{"formula": "Ca center in a 700 nm layer of Ga14In22N36 doped at 2.5·10¹⁷ cm⁻³", "xc": "drift-diffusion with HSE06 capture coefficients and PBE+U band edges corrected to HSE06", "Voc [V]": 0.899, "power conversion efficiency (PCE) [%]": 6.17}
{"formula": "PdPb2", "sg": "Fm-3m, cubic", "case": "(331)-oriented surface", "xc": "r²SCAN+rVV10", "E_surf [J m⁻²]": 0.71}
{"formula": "Ba2CeAs2H2", "sg": "R-3m, rhombohedral", "case": "(0001)-oriented surface", "xc": "r²SCAN+rVV10", "E_surf [J m⁻²]": 0.37}
{"formula": "AcGaGe", "sg": "P6/mmm, hexagonal", "xc": "DFT-r2SCAN", "net spin moment [μ_B/atom]": 0.00}
{"formula": "TiC on nitride planes Al·Al·Al·Al·Al·Al·Al·Al·Al·Al on GaN at −2% strain, Al in channel plane 6", "xc": "PBE", "remark": "planes in order from the GaN", "ns [10¹²/cm²]": 3.95, "average potential barrier height [eV]": 2.31, "minimum nitride-plane buckling [angstrom]": 0.61, "electron gas depth [angstrom]": 21.1, "sub-band splitting [eV]": 0.313}
{"formula": "K2BeO2", "sg": "P21/c, monoclinic", "xc": "r²SCAN+rVV10", "net spin moment [μ_B/atom]": 0.00}
{"formula": "pure-silica chabazite (SiO2)", "sg": "R-3m, rhombohedral", "xc": "DD-r²SCANH", "calculated band gap Eg [eV]": 11.57, "experimental value": "SiO2 (quartz, P3121): band gap = 9.0 eV (approximate)"}
{"formula": "Sr3Pd2As2", "sg": "Imm2, orthorhombic", "xc": "DFT-r2SCAN", "net spin moment [μ_B/atom]": 0.00}